DFT results

m-O2Zr, substitutional aluminum impurity at the zirconium site complexed with a substitutional nitrogen impurity at the oxygen site (Al_{Zr}–N_{O}), charge -1, spin 1/2, on the O site with 3 Zr at a mean 2.09 Å, about C1 symmetry, nucleus: Zr with 6 O at 2.05 to 2.31 Å and 1 N at 2.22 Å, 2.22 Å from the atom with the most spin by HSE06 (remark: this charge is never the stable one; the isotropic part is numerically unsure by about 3 MHz; the isotropic part lacks core polarization) => ⁹¹Zr isotropic hyperfine coupling constant 14.0 MHz